{"formula": "baddeleyite-type hafnium oxide", "case": "point defect F_{O}, site 4e at 0.43 0.17 0.66, in the growth that favours it most", "xc": "r2SCAN with HSE06 band edges", "charge-state +1 formation energy (E_F at the VB maximum) [eV]": -4.36, "charge-state -1 formation energy (E_F at the VB maximum) [eV]": 6.46}
{"formula": "CuZnGaSe3", "sg": "Cm", "case": "point defect F_{Se}, site 2a at 0.5 0 0.76, in the growth that favours it most", "xc": "r2SCAN with HSE06 band edges", "charge-state +1 formation energy (E_F at the VB maximum) [eV]": 0.93, "charge-state -1 formation energy (E_F at the VB maximum) [eV]": 2.82}
{"formula": "ordered Ga0.875Al0.125As", "sg": "F-43m", "case": "point defect Sm_{Ga}, site 4a at 0 0 0, in the growth that favours it most", "xc": "r2SCAN with HSE06 band edges", "charge-state +2 formation energy (E_F at the VB maximum) [eV]": 3.22, "charge-state 0 formation energy (E_F at the VB maximum) [eV]": 2.61}
{"formula": "Ca4MgSi2N6", "sg": "Fddd", "case": "point defect P_{Si}, in the growth that favours it most", "xc": "r2SCAN with HSE06 band edges", "remark": "further charges may be stable", "charge-state +1 formation energy (E_F at the VB maximum) [eV]": -1.50, "charge-state -1 formation energy (E_F at the VB maximum) [eV]": 4.44}
{"formula": "rock-salt CdS", "sg": "Fm-3m", "case": "Ag on Cd's site, in the growth that favours it most", "xc": "r2SCAN with HSE06 band edges", "charge-state -1 formation energy (E_F at the VB maximum) [eV]": 1.28}
{"formula": "ordered Hg0.5Cd0.5Te", "sg": "Cm", "case": "point defect V_{Cd}, site 2a at 0.75 0 0.25, in the growth that favours it most", "xc": "r2SCAN+rVV10 with HSE06 band edges", "charge-state +2 formation energy (E_F at the VB maximum) [eV]": 1.61, "charge-state 0 formation energy (E_F at the VB maximum) [eV]": 1.37, "charge-state -2 formation energy (E_F at the VB maximum) [eV]": 1.81}
{"formula": "MoSeS (molybdenum sulfide selenide)", "sg": "P-6m2", "case": "point defect Pm_{Mo}, site 1a at 0 0 0, in the growth that favours it most", "xc": "r2SCAN+rVV10 with HSE06 band edges", "remark": "further charges may be stable", "charge-state 0 formation energy (E_F at the VB maximum) [eV]": 4.43, "charge-state -1 formation energy (E_F at the VB maximum) [eV]": 4.51}
{"formula": "Ge3N4 (germanium nitride)", "sg": "P31c", "case": "point defect Sb_{Ge}, site 6c at 0.08 0.51 0, in equilibrium with the phases into which the crystal would decompose", "xc": "r2SCAN with HSE06 band edges", "charge-state +1 formation energy (E_F at the VB maximum) [eV]": 0.44, "charge-state -1 formation energy (E_F at the VB maximum) [eV]": 6.61}